[rev-vdW-DF2] Re2GaC (P-6m2): density of states within about 0.2 eV of the Fermi level = 0.703 states/eV per atom, mean Fermi velocity = 4.167 10⁵ m/s